First-principles data

According to r2SCAN-D4/SMD//B3LYP-D4, OH⁻-mediated Si–O bond scission in the SiO2 model cluster Si(OSiH3)2F-OSiH3 in water (3 extra explicit H2O, [etchant] = 1 M, associative pathway) (remark: this method missed its lab check) has an activation free energy at 25 °C (largest rise from the reactants or any earlier minimum) of 43.9 kJ/mol and a per-bond log10 TST rate (rate in s⁻¹) for 1 M etchant at T = 25 °C of 5.1.
At the r2SCAN ΔSCF on r2SCAN+rVV10 geometries level, a C atom (bonded to H, N and C; one of 2 alike) of intact adsorbed pyridine on clean AlN(10-10) surface (coverage = 1.08/nm2) (remark: not checked against measurements) shows an initial-state part of the C 1s shift (relative to C bonded to H, N and C in gaseous pyridine) of 1.44 eV.
According to PBEsol on HSE06 geometries, a native O interstitial (O_i) in bixbyite In2O3 (charge -1, spin 1/2, about C1 symmetry, nucleus: O with 4 In at 2.14 to 2.21 Å, 2.67 Å from the atom with the most spin) (remark: this charge is never the stable one) has a ¹⁷O A_iso of -6.42 MHz, an axial component of the ¹⁷O hyperfine tensor, (A∥ − A_iso)/2 of -8.82 MHz, a ¹⁷O C_Q of 1.27 MHz and a ∫(ρ↑ − ρ↓) dV over the atom's Voronoi cell of 0.052 electrons.
At the DFT-r2SCAN level, a Ga atom (bonded to 4 O; 4.00 Å from the defect) at interstitial H (charge +1; as a hydroxyl; nearest metals Ga at 2.4 Å, In at 2.7 Å, Ga at 2.8 Å, Zn at 2.9 Å and Ga at 2.9 Å) in amorphous InGaZnO4 of low density (5.53 g/cm³) (remark: such values missed their lab check; a learned potential made the glass) shows a ⁷¹Ga C_Q of 12.9 MHz and an electric-field-gradient (EFG) asymmetry η of 0.73.